DFT results

Formula; Space group; System; Theory; Result
β-gallium(III) oxide; C2/m; In incorporated on the Ga sublattice adjacent to a native O interstitial, charge -2, on the O site with 3 Ga at 1.84 to 1.94 Å and the Ga site with 6 O at 1.94 to 2.07 Å; r²SCAN; "Bader charge of Ga (one atom 2.9 Å from the defect's centre) 1.95 e; Bader charge of Ga (one atom 3.0 Å from the defect's centre) 1.94 e; Bader charge of O (one atom 3.3 Å from the defect's centre) -1.30 e; Bader charge of O (one atom 3.4 Å from the defect's centre) -1.30 e; Bader charge of O (one atom 3.5 Å from the defect's centre) -1.30 e; Bader charge of O (one atom 3.6 Å from the defect's centre) -1.31 e"
zinc-blende gallium(III) arsenide; -; Cu incorporated on the Ga sublattice adjacent to Si incorporated on the As sublattice, charge -1; r²SCAN; Bader charge of Ga (one atom 4.9 Å from the defect's centre) 0.66 e